Calculated properties

We ran r²SCAN+rVV10 on the etch step *Ga + *AsH + HF(g) + H2O(g) → *Ga-F + *AsH-H + H2O(g) (HF splitting its H-F bond over Ga and AsH, with H2O as the proton's relay) on GaAs(100)-(2 × 2) As-dimer surface, each dimer holding one H (1.28 nm² cell) and found that its length of the new Ga-F bond in the product is 2.04 Å and its length of the new As-H bond in the product is 1.52 Å.